monoclinic C13H16O4 (space group No. 4) by r²SCAN+rVV10 shifted to the HSE06 gap -> onset of direct absorption at 1 per μm 5.60 eV, computed onset above band gap 0.07 eV, onset of direct absorption at 10 per μm 5.67 eV, direct absorption at 589 nm 0.00 per μm, efficiency of an ideal solar cell 0.5 μm thick by direct absorption 0.0 %
triclinic C9H6FNO3S (space group No. 2) by r²SCAN+rVV10 shifted to the HSE06 gap -> onset of direct absorption at 1 per μm 4.13 eV, computed onset above band gap 0.13 eV, onset of direct absorption at 10 per μm 4.34 eV, direct absorption at 589 nm 0.00 per μm, efficiency of an ideal solar cell 0.5 μm thick by direct absorption 0.0 %
orthorhombic FrK4I5 (space group No. 71) by r²SCAN shifted to the HSE06 gap with spin–orbit coupling -> onset of direct absorption at 1 per μm 4.52 eV, computed onset above band gap 0.03 eV, onset of direct absorption at 10 per μm 5.46 eV, direct absorption at 589 nm 0.00 per μm, efficiency of an ideal solar cell 0.5 μm thick by direct absorption 0.0 %
orthorhombic KCaVO4 (space group No. 63) by r²SCAN shifted to the HSE06 gap -> onset of direct absorption at 1 per μm 5.30 eV, computed onset above band gap 0.01 eV, onset of direct absorption at 10 per μm 5.58 eV, direct absorption at 589 nm 0.00 per μm, efficiency of an ideal solar cell 0.5 μm thick by direct absorption 0.0 %